HISS gives the (010) surface of Ir5RhAl6 in Cmmm (19.0 Å film) a calculated band gap of 0.0 eV. DFT-HSE06 predicts that a (100) thin film of NiAu<sub>2</sub>In (thickness ≈ 8 Å, indexed as {110} in the underlying tetragonal cell, Sn substituted for the outermost In) has a calculated band gap of 0.0 eV. DFT-HSE06 predicts that ZnSiP2 in Fdd2 has a calculated band gap of 2.0 eV. Experimentally, ZnSiP2 (chalcopyrite, I-42d) has a band gap of 2.1 eV. DFT-HSE06 predicts that RbHg<sub>2</sub>AlTe<sub>4</sub> in I222 has a calculated band gap of 2.0 eV. SCAN+rVV10 predicts that Fr<sub>4</sub>RbBr<sub>5</sub> in Immm has a calculated band gap of 4.3 eV. DFT-PBEsol gives the (11-20) face of ordered Cd<sub>0.8</sub>Zn<sub>0.2</sub>S<sub>0.8</sub>Se<sub>0.2</sub> in R3m (8.2 Å thick film) a calculated band gap of 1.7 eV. r2SCAN+SOC predicts that lead disulfide in Pa-3 has a calculated band gap of 0.7 eV. HSE12s predicts that the (001) surface of RbCu2I3 in Pnma (16.6 Å film) has a calculated band gap of 3.8 eV. DFT-HSE06 predicts that ordered Hf<sub>0.4</sub>Zr<sub>0.6</sub>N in I4/mmm has a calculated band gap of 0.0 eV. DFT-r2SCAN predicts that YAgSTe in C2/m has a calculated band gap of 1.8 eV. r2SCAN+D3(BJ)-ATM predicts that Ta<sub>4</sub>Rh in I4/m has a calculated band gap of 0.0 eV. HISS predicts that the (11-20) face of ordered In<sub>0.6</sub>Ga<sub>0.4</sub>As<sub>0.8</sub>Sb<sub>0.2</sub> in R3m (8.5 Å thick film) has a calculated band gap of 1.8 eV. GW (G0W0 from HSE06) gives Sn2GeBr6 in P-31m a calculated band gap of 3.3 eV. DFT-PBEsol predicts that TaTi2Mo5 in Fmmm has a calculated band gap of 0.0 eV. vdW-DF-cx predicts that the (110) face of BeCdSe<sub>2</sub> in I-42d (8.0 Å thick film) has a calculated band gap of 2.2 eV. DFT-HSE06 gives Pb<sub>2</sub>ScBiO<sub>6</sub> in R-3 a calculated band gap of 2.8 eV. PBEsol+DMFT predicts that the (101) face of NaFeP in P4/nmm (13.1 Å thick film) has a calculated band gap of 0.0 eV. DFT (LDA) predicts that V2Ni8AlGa in P-1 has a calculated band gap of 0.0 eV. HISS gives the (001) face of CaCu<sub>2</sub>In in Pmma (7.2 Å thick film) a calculated band gap of 0.0 eV. DFT (LDA) predicts that the (010) face of Mg<sub>3</sub>S<sub>2</sub>Se in Cc (6.1 Å thick film) has a calculated band gap of 2.6 eV. DFT-r2SCAN predicts that the (100) face of ZrIn<sub>2</sub>Ga in I4/mmm (4.1 Å thick film) has a calculated band gap of 0.0 eV. BEEF-vdW gives a (110) thin film of Zr<sub>2</sub>FeIn (~9 Å thick, indexed on the ordered crystal's axes, outermost In replaced by Sn) a calculated band gap of 0.0 eV. HISS+SOC predicts that a (100) thin film of Pd<sub>2</sub>ZnIn<sub>2</sub> (slab thickness of about 10 Å, surface indexed in the ordered cell) has a calculated band gap of 0.0 eV. DFT-HSE06 predicts that the (100) face of ordered Mg<sub>0.5</sub>Zn<sub>0.5</sub>Se in Pmn2<sub>1</sub> (8.2 Å thick film) has a calculated band gap of 3.3 eV. DFT-HSE06 predicts that the (010) face of ordered W<sub>0.2</sub>Mo<sub>0.8</sub>Ge<sub>2</sub> in Fmmm (8.2 Å thick film) has a calculated band gap of 0.0 eV. DFT-HSE06 gives KCdFBr<sub>2</sub> in P2<sub>1</sub>/m a calculated band gap of 4.5 eV. HSE12s predicts that SnGe3 in Pmm2 has a calculated band gap of 0.0 eV. DFT-HSE06 gives V<sub>4</sub>Pt<sub>5</sub>Au in P4/mmm a calculated band gap of 0.0 eV. HISS predicts that the (100) face of BaFeSi<sub>3</sub> in I4mm (10.6 Å thick film) has a calculated band gap of 0.0 eV. DFT-HSE06 predicts that the (110) face of LaPtAs in I4<sub>1</sub>md (8.9 Å thick film) has a calculated band gap of 0.3 eV. DFT-PBEsol gives the (010) face of In<sub>5</sub>Se in Cm (3.8 Å thick film) a calculated band gap of 0.0 eV. HISS predicts that Tl<sub>2</sub>Cu<sub>2</sub>GeTe<sub>4</sub> in Fmm2 has a calculated band gap of 0.9 eV.